{"formula": "Ba4HfZrPb2O12", "sg": "I4/mmm", "xc": "WC", "remark": "doubtful: it includes the strain energy of another functional's geometry", "ΔH_mix relative to Ba2ZrPbO6 (P4/mmm) and Ba2HfPbO6 (P4/mmm) [meV atom⁻¹]": -0.160}